Calculated properties

Crystal; Space group; Case; Method; Remark; Surface energy σ [J/m2]
Cu₃Ga₂Pd₄(101̄0) surface; P3̄m1, trigonal; 7.2 Å thick film; PET-OMat-S (machine-learned potential); -; 1.40
AuI₇Pb₂(100) surface; P1̄, triclinic; 8.6 Å thick film; r2SCAN+SOC; doubtful: it includes the strain energy of another functional's geometry; 0.08